DFT results

According to PBEsol, Ru2BaAsP (space group I4mm, tetragonal) (remark: without LO-TO splitting) has a top zone-centre optical mode of 372 cm-1.